DFT results

1L WSe₂ covered by amorphous Al₂O₃, Se atom (bonded to 3 W at 2.52 Å; 1.6 Å into the monolayer WSe2 from the interface) in a stack by HSE06 ΔSCF on HSE06+D3(BJ) geometries (remark: atoms' shifts narrowly missed their lab check; one small model of the interface) → core-level Se 3d binding-energy shift (relative to the mean line inside the monolayer WSe2) 0.01 eV
wurtzite AlN with 8.33% Mg and 4.17% Ta on the cation sublattice, zero stress, one Al₄₂Mg₄Ta₂N₄₈ SQS supercell, best unconstrained minimum-energy path found for switching 48 f.u. by HSE06 on r²SCAN+rVV10 geometries → calculated band gap (at the transition state) 3.63 eV
amorphous In-Ga-O with In:Ga = 3:1, O atom (bonded to 4 In; to 3 In without the defect; 3.21 Å from the defect) at an O vacancy holding one H (charge +1; as H on metal; the missing O was bonded to 3 In and 1 Ga; nearest metals In at 2.1 Å, In at 2.4 Å, In at 2.5 Å, Ga at 3.2 Å and Ga at 3.4 Å) by HSE06 on r²SCAN geometries (remark: such values missed their lab check; a learned potential made the glass; includes a lasting rearrangement of the glass) → quadrupole coupling C_Q of ¹⁷O -3.08 MHz
gaseous Ru(N2), name: (dinitrogen)ruthenium by ωB97M-V//ωB97X-D3(BJ) (remark: spin-contaminated) → Ru 5s share of the extra electron's orbital in the relaxed anion 82 %, Ru 4d share of the extra electron's orbital in the relaxed anion 9 %, share of the extra electron's orbital in the relaxed anion that lies outside the free atoms' occupied shells 7 %, root-mean-square radius of the extra electron's orbital in the relaxed anion 2.5 Å
gas-phase reaction AlH3 + H2O → AlH2(OH) + H2 by PBE0-D3(BJ) (remark: not checked against measurements; the reactants first form a complex; the barrier from the reactants' complex may be much higher) → activation enthalpy at 298 K (one step, from separated reactants) -32.6 kJ/mol, activation entropy at 298 K and 1 bar (one step, from separated reactants) -130 J/(mol K)
monoclinic (P21/c) Hf0.5Zr0.5O2 with Y on 6.25% of the cation sites and Ta on 6.25% of the cation sites, stress-free, one quasi-random Hf14Zr14Y2Ta2O64 cell by DFT (LDA) (remark: not checked against measurements) → shortest edge of the pseudocubic cell 5.076 Å, middle edge of the pseudocubic cell 5.169 Å, longest edge of the pseudocubic cell 5.231 Å
Zn-Ti co-doped h-BN-like AlN (12.5% Zn, 12.5% Ti of cation sites), constrained to be planar, no applied stress, one SQS realization with cell contents Al₃₆Zn₆Ti₆N₄₈ by DFT (LDA) (remark: not checked against measurements) → energy relative to the wurtzite phase 118.7 meV per formula unit
Ruddlesden-Popper Ca2HfO4, stress-free, space group Pbca, the ideal Ruddlesden-Popper cell's axes a ≤ b, single domain at 0 K and fixed strain by DFT (LDA) (remark: not checked against measurements) → permittivity between fields of ±1 MV/cm (along b) 19.6, polarization induced by 1 MV/cm (along b) 1.65 μC/cm², energy density stored at 1 MV/cm (along b) 0.82 J/cm³
gas-phase reaction InHI2 → InI2 + H by r²SCAN-D4//PBE0-D3(BJ) (remark: not checked against measurements) → bond dissociation enthalpy at 298 K 253.3 kJ/mol
solid Ti(C15H28N3)(NMe2)3 (C15H28N3 has SMILES CN(C)C(=NC1CCCCC1)[N-]C1CCCCC1), P21/c molecular crystal with 4 formula units in the primitive unit cell by rev-vdW-DF2 (remark: this method missed its lab check on differences between like compounds; probably too high, as the crystal has no thermal expansion or disorder) → sublimation entropy at 298 K and 1 bar 269 J/(mol K)
the gas-phase ion-pair formation e⁻ + CH2=CHCN → CH2CCN⁺ + H⁻ + e⁻, parent molecule: acrylonitrile by CCSD(T)//ωB97X-D3(BJ) (remark: not checked against measurements) → thermochemical threshold energy at 0 K 13.11 eV
amorphous indium gallium zinc oxide with an atomic ratio of In:Ga:Zn = 2:2:1, Zn atom (neighbours O at 1.88, 1.94, 2.01 and 2.03 Å; nearest metal In at 2.92 Å; 2.66 Å from the defect) at interstitial H (charge +1; as a hydroxyl; nearest metals Ga at 2.3 Å, Ga at 2.4 Å, Ga at 2.6 Å, Zn at 2.7 Å and In at 2.7 Å) by r²SCAN ΔSCF (remark: not checked against measurements; a learned potential made the glass; without the cell's charged background, about 0.2 eV higher per unit of positive charge) → core-level Zn 2p binding-energy shift (relative to its element's mean in the defect-free film) -0.25 eV
TiTaN₂ (I4₁/amd), Al atom occupying a N lattice site, alloy with ordered site occupancies by PBEsol on r²SCAN geometries (remark: not checked against measurements) → solution energy (against bulk Al and N2) 8.52 eV
(101)-oriented alpha-cristobalite SiO₂ with 4.9 Q3 Si-OH surface sites per nm², band of the Si-H stretch of SiH3 bonded to O (3 modes per cell) at the reacting site after the step O-H* + SiH3(NiPr2) → O-SiH3* + HNiPr2, 1.6 nm² surface cell by r²SCAN+rVV10 (remark: such values missed their lab check in r2SCAN+rVV10; the product may have lower forms) → harmonic wavenumber (intensity-weighted mean) 2225 cm-1, anharmonic wavenumber (Morse estimate) 2148 cm-1, harmonic wavenumber with D in place of H 1600 cm-1
beta-silicon nitride, C atom occupying a Si lattice site, q = -1, S = 1/2, approximately C1 symmetry by r²SCAN on HSE06 geometries (remark: this charge is never the stable one) → net spin on all the C atoms 0.65 electrons, net spin on all the N atoms 0.19 electrons, net spin on all the Si atoms 0.16 electrons
SiO₂ (amorphous, Si:OH = 6:1, model formula Si₃₆O₇₅H₆), reaction Si-OH + H2O → Si-OH + H2O of one molecule with one Si-OH bond, attack on the Si of one SiO4 unit, at a 1.62 Å bond selected for a low-lying product, leaving O attached to 1 H and 1 Si at an angle of 116° by r²SCAN+rVV10 (remark: this method missed its lab check on reaction energies; the glass is a bond-switching model; an exchange, so it measures only a rearrangement of the glass) → free energy of reaction (each gas at 1 bar, with the by-product removed to the gas, 25 °C) -0.03 eV, free energy of reaction (each gas at 1 bar, with the by-product removed to the gas, 400 °C) -0.01 eV, free energy of reaction (each gas at 1 bar, with the by-product removed to the gas, 900 °C) 0.03 eV
gaseous Mo(EtCp)(CO)2, name: dicarbonyl(ethylcyclopentadienyl)molybdenum by ωB97M-V without VV10//ωB97X-D3(BJ) → dipole moment 3.90 D
*SiClN(CH₃)₂ → *N(CH₃)₂ + *SiCl on the Si-terminated (10-12) facet of TaSi₂ by r²SCAN+rVV10//rev-vdW-DF2 (remark: the same calculation in rev-vdW-DF2 missed its lab check) → activation barrier from the adsorbed reactant 0.46 eV
gaseous In(CH2SiMe3)Cl, name: chloro(trimethylsilylmethyl)indium by ωB97M-V//ωB97X-D3(BJ) (remark: not checked against measurements) → adiabatic electron affinity 2.29 eV
electron-impact ion-pair formation from gas-phase TaO(OH)₃ giving Ta(OH)₃⁺ and O⁻ by CCSD(T)//ωB97X-D3(BJ) (remark: not checked against measurements) → thermochemical threshold energy at 0 K 13.00 eV
polar orthorhombic HfO₂ (space group 29) with cation-site Ba at 3.12% and compensating O vacancies on 1.56% of the O sublattice, (111) growth plane, -3% biaxial strain, disorder represented by a single quasi-random Hf₃₁BaO₆₃ supercell by DFT-r2SCAN (remark: not checked against measurements) → mean static permittivity (at fixed strain) 20.8, static permittivity normal to the film (at fixed strain) 23.1, mean optical permittivity 4.72, static permittivity along the long axis a (at fixed strain) 18.4, static permittivity along b (at fixed strain) 21.1, static permittivity along the polar axis c (at fixed strain) 22.9
amorphous indium gallium zinc oxide with an atomic ratio of In:Ga:Zn = 10:1:1, O atom (bonded to 3 In and 1 Ga at 1.93 to 2.50 Å), non-defective cell, melt-quench realization 3 by LAK on r²SCAN geometries (remark: such values missed their lab check; a learned potential made the glass) → quadrupole coupling C_Q of ¹⁷O 3.39 MHz
Ge(110)-H surface, reaction BH3(g) + H* → BH2* + H2(g) (exchange with a surface group; the two bonds swap partners) at a surface Ge atom, 1.36 nm² supercell by r²SCAN+rVV10 → length of the new B-Ge bond in the product 2.12 Å
reaction Co(CH3CH(CH3)NCHCNCH(CH3)CH3)(iPr-dad)* → Co(iPr-dad)* + CH3CH(CH3)NCHCNCH(CH3)CH3* on Si-terminated CoSi2(111), iPr-dad: 1,4-diisopropyl-1,4-diazabutadiene by rev-vdW-DF2 (remark: this method puts whole depositions too far uphill; close to its periodic image, so may depend on the cell's size) → reaction energy (each species adsorbed separately) -0.86 eV
Mo(110), with half a layer of O in threefold hollows (2×1), C atom (bonded to O and W, and to 3 Mo of the surface) of intact adsorbed W(CO)6, coverage 0.89 per nm² by r²SCAN+rVV10 (remark: at best metastable, as a reacted form is lower) → bond length C-O 1.30 Å, bond length C-W 2.24 Å, shortest bond length C-Mo (to the surface) 2.04 Å, longest bond length C-Mo (to the surface) 2.48 Å, height above the adsorbate-free surface's top heavy atom 0.6 Å
short-circuited TiN(001)/BaTiO₃(001)/TiN(001) heterostructure with BaTiO₃ in the tetragonal P4mm phase, 16 cation planes thick, ending in TiO2 below and BaO above, rock-salt TiN strained to fit the film, abrupt single-domain model, polarized away from the top interface by r²SCAN+rVV10 (remark: not checked against measurements; the electrode is strained by up to 6.1%; carriers spilled into the film in r2SCAN+rVV10, so barriers and fields reflect a pinned band edge, not the interface) → out-of-plane polarization in the film's middle as a share of the bulk's 99 %
BaZrO₃ crystallized in a perovskite lattice, (111) film, -2% epitaxial strain, P-1 structure, pseudocubic cell with a ≤ b ≤ c by DFT-PBEsol (remark: the same calculation in PBEsol on the r2SCAN+rVV10 structure missed its lab check) → optical permittivity along a 4.94, optical permittivity along b 4.97, optical permittivity along c 4.98
cassiterite (tin dioxide), O vacancy, charge state +2 by DFT-r2SCAN → Bader charge of Sn (mean over 3 atoms 2.3 Å from the defect's centre) 2.48 e, Bader charge of O (one atom 2.5 Å from the defect's centre) -1.25 e, Bader charge of O (mean over 6 atoms 2.8 Å from the defect's centre) -1.26 e, Bader charge of O (mean over 2 atoms 2.9 Å from the defect's centre) -1.27 e, Bader charge of O (mean over 2 atoms 3.2 Å from the defect's centre) -1.26 e, Bader charge of O (mean over 2 atoms 3.5 Å from the defect's centre) -1.28 e
zinc-blende SiGe (F-43m), interstitial Zn, an ordered alloy, charge 0, atom: Zn with 4 Si at 2.47 Å and 6 Ge at 2.82 to 2.84 Å, part of the defect by HSE06 ΔSCF on r²SCAN geometries (remark: such values missed their lab check, which had only other elements; one k-point can split like atoms by about 0.3 eV) → core-level Zn 2p binding-energy shift (relative to Zn on Si's site at charge -2) 1.43 eV
non-crystalline HfOF₂, reaction Hf* + 4 F* + HCl(g) → Hf vacancy + HfF3Cl(g) + HF(g) at a top Hf atom (originally bonded to 6 F), 1.39 nm² supercell by r²SCAN+rVV10 (remark: this method missed its lab check on which materials etch; one site of one small amorphous model) → overall reaction energy per atom removed 3.13 eV
amorphous In-Ga-Zn oxide (In:Ga:Zn = 3:1:1), O atom (bonded to 2 In, 1 Ga and 1 Zn; 3.04 Å from the defect) at interstitial H (charge +1; as a hydroxyl; nearest metals Ga at 2.4 Å, Zn at 2.7 Å, Zn at 2.8 Å, Zn at 2.9 Å and Ga at 3.0 Å) by LAK on r²SCAN geometries (remark: such values missed their lab check; a learned potential made the glass; the sign means little, as η is near 1) → quadrupole coupling C_Q of ¹⁷O 2.00 MHz
the reaction SiHF3* → SiF3* + H* on Mo/Si-terminated tetragonal MoSi2(110) by rev-vdW-DF2 (remark: it probably has a faster way to split; DFT didn't follow the whole path; an earlier saddle may be higher) → Si-H distance in the transition state (breaking bond) 2.87 Å, magnitude of the transition state's imaginary frequency (rigid slab) 72 cm-1, net Bader charge on the adsorbate in the transition state -0.68 e, zero-point correction to the forward barrier -0.05 eV